DFT results

Compound	Space group	Theory	Remark	ΔH$_{mix}$ relative to Ta$_{4}$WRu (P4/mmm) and V$_{4}$WRu (P4/mmm) [meV/atom]
Ta$_{5}$V$_{3}$W$_{2}$Ru$_{2}$	I4mm	DFT (LDA)	doubtful: it includes the strain energy of another functional's geometry	41.81